The (1 1 0) surface of MgZnSi$_{2}$O$_{6}$ (C2/c) (film thickness 12.9 Å) was studied in DFT-r2SCAN, where its IP equals 7.3 eV.

The (1 0 0) surface of RbKCaH$_{4}$ (I4mm) (film thickness 4.4 Å) was studied in DFT (LDA), where its IP equals 4.2 eV.

The (11$\bar{2}$0) surface of KScSeTe (R3m) (film thickness 4.1 Å) was studied in DFT-PBEsol, where its IP equals 5.1 eV.

Within DFT-PBEsol, the (0 1 0) surface of ordered InP$_{0.5}$Sb$_{0.5}$ (Cm) (film thickness 10.9 Å) is found to have an IP of 4.8 eV.

Within DFT-HSE06, the (1 0 0) surface of KLiZnTe$_{2}$ (C2/m) (film thickness 18.0 Å) is found to have an IP of 4.6 eV.

The (11$\bar{2}$0) surface of MgCdZn$_{2}$Te$_{4}$ (P3m1) (film thickness 6.6 Å) was studied in DFT-HSE06, where its IP equals 6.1 eV.

The (1 1 0) surface of La$_{3}$NPBi (P2$_{1}$/m) (film thickness 7.7 Å) was studied in DFT-PBEsol, where its IP equals 3.5 eV.

Within HSEsol+SOC, the (1 0 1) surface of Rb$_{2}$TeCl$_{2}$Br$_{4}$ (I4/m) (film thickness 12.2 Å) is found to have an IP of 6.6 eV.

Within DFT (LDA), a sheet of Sb2SeTe2 (P2/m) (1 layer) is found to have an IP of 5.4 eV.

Within EV93, the (11$\bar{2}$0) surface of Mg$_{2}$Zn$_{3}$Se$_{2}$Te$_{3}$ (R3m) (film thickness 8.5 Å) is found to have an IP of 5.2 eV.

Within DFT-r2SCAN, the (1 0 0) surface of ordered AlP$_{0.8}$Sb$_{0.2}$ (I$\bar{4}$) (film thickness 8.8 Å) is found to have an IP of 4.9 eV.

Within SG4, the (0 1 0) surface of Cs$_{2}$SrSn$_{2}$Se$_{4}$ (C2/m) (film thickness 6.3 Å) (remark: doubtful: the cells may differ in a second way, such as a distortion that only some of them made, so their differences needn't come from the stated change) is found to have an IP of 4.1 eV.

Within TASK, an atomically thin sheet of SnZrO$_{3}$ (R$\bar{3}$) (1-layer-thick film) is found to have an IP of 5.9 eV.

The (11$\bar{2}$0) surface of CaLaPTe (R3m) (film thickness 6.5 Å) was studied in DFT (LDA), where its IP equals 3.9 eV.

An atomically thin sheet of InGa$_{2}$Te$_{2}$Se (Cm) (2 monolayers) was studied in optB88-vdW, where its IP equals 5.0 eV.

The (1 0 0) surface of Co$_{2}$Ge$_{3}$O$_{8}$ (C2/m) (film thickness 9.5 Å) was studied in r²SCAN+rVV10 (remark: doubtful: the cells may be in different spin or electronic states, so their differences needn't come from the stated change), where its IP equals 5.0 eV.